DFT results

Within DFT (r2SCAN), Ga<sub>3</sub>RhSc<sub>4</sub> (Pmm2) is found to have an average Bader charge of Sc of 1.48 e, an average Bader charge of Rh of -1.92 e and an average Bader charge of Ga of -1.33 e.